First-principles data

Formula  Symmetry  Case  Method  Result
monoclinic Ag5Au4Zn2  P2/m  (100) surface plane  the study of adsorption in HSE06 (starting from r2SCAN's structures)  HSE06 adsorption energy of H 0.27 eV; HSE06 adsorption energy of Cl -1.09 eV; HSE06 adsorption energy of H relative to that of Cl 1.36 eV
hexagonal Ti3GeN2  P63/mmc  (10-10) surface plane  the study of adsorption in HSE06 (starting from r2SCAN's structures)  HSE06 adsorption energy of H -0.13 eV; HSE06 adsorption energy of OH -1.33 eV; HSE06 adsorption energy difference E_ads(H) − E_ads(OH) 1.20 eV